First-principles data

formula & system & method & remark & result \\
\hline
amorphous In2O3 & In atom (bonded to 6 O at 2.12 to 2.41 Å), defect-free, quenched sample 6 & LAK on r²SCAN geometries & such values missed their lab check, which had only other elements; a learned potential made the glass & indium-115 quadrupolar coupling C_Q 134 MHz \\
amorphous In-Ga-O with In:Ga = 3:1 & In atom (bonded to 6 O; 3.72 Å from the defect) at an O vacancy (charge 0; the missing O was bonded to 4 In; nearest metals In at 1.7 Å, In at 2.2 Å, In at 2.4 Å, In at 2.8 Å and In at 3.3 Å) & r2SCAN & such values missed their lab check, which had only other elements; a learned potential made the glass; it may ionize in a larger cell & indium-115 quadrupolar coupling C_Q -210 MHz; asymmetry parameter of the nuclear quadrupole interaction 0.54 \\
non-crystalline In–Ga–Zn oxide with [In]:[Ga]:[Zn] = 3:2:1 & In atom (bonded to 5 O and 1 H; to 6 O without the defect; 2.15 Å from the defect) at an O vacancy holding one H (charge +1; as H on metal; the missing O was bonded to 4 In; nearest metals In at 2.0 Å, In at 2.2 Å, In at 2.2 Å, In at 2.3 Å and Ga at 3.3 Å) & HSE06 on r²SCAN geometries & such values missed their lab check, which had only other elements; a learned potential made the glass & indium-115 quadrupolar coupling C_Q 285 MHz \\
non-crystalline In–Ga–Zn oxide with [In]:[Ga]:[Zn] = 3:1:1 & In atom (with a share of the trapped electrons; neighbours O at 2.13, 2.19, 2.21 and 2.24 Å; nearest metal In at 2.80 Å; 3.03 Å from the defect) at interstitial H (charge -1; as a hydroxyl; nearest metals Zn at 2.3 Å, In at 2.4 Å, In at 2.5 Å, In at 3.0 Å and In at 3.2 Å) & r2SCAN & such values missed their lab check, which had only other elements; a learned potential made the glass; it may ionize in a larger cell; metals trap two of the electrons, and in HSE06 such forms are almost never as stable as charge +1 & indium-115 quadrupolar coupling C_Q 278 MHz; asymmetry parameter of the nuclear quadrupole interaction 0.26 \\